r2SCAN meta-GGA predicts that TiSiC2 [P-4m2] has a direction-averaged hole mass mh (harmonic mean) of 1.234 m0.
r2SCAN meta-GGA gives AgCdVSO3 [P1] (remark: doubtful) a direction-averaged hole mass mh (harmonic mean) of 2.074 m0.
r2SCAN meta-GGA gives Cu3Al2GaS6 [C2/m] (remark: doubtful) a direction-averaged hole mass mh (harmonic mean) of 0.702 m0.
DFT (PBEsol) predicts that NaLiCdSnS3Se [P1] (remark: doubtful) has a direction-averaged hole mass mh (harmonic mean) of 1.823 m0.
HSE06+D3(BJ) predicts that Sc3HF2Br3I3 [Cm] (remark: doubtful) has a direction-averaged hole mass mh (harmonic mean) of 0.584 m0.
DFT (PBEsol) gives Ba3RaF8 [Pm-3m] a direction-averaged hole mass mh (harmonic mean) of 2.854 m0, a Voigt–Reuss–Hill shear modulus of 25.00 GPa, an aggregate Young's modulus Y (VRH) of 65.88 GPa, a highest phonon frequency at q = 0 for the cell used in the calculation of 316.9 cm⁻¹, a RaF2–BaF2 mixing energy (Fm-3m endmembers as reference) of 2.431 meV atom⁻¹ and a VRH Poisson's ratio of 0.318.
SCAN gives Rb2InGaS4 [P2/m] (remark: doubtful) a direction-averaged hole mass mh (harmonic mean) of 0.865 m0.
TASK gives CoCr2SnO6 [R3] (remark: doubtful) a direction-averaged hole mass mh (harmonic mean) of 8.642 m0.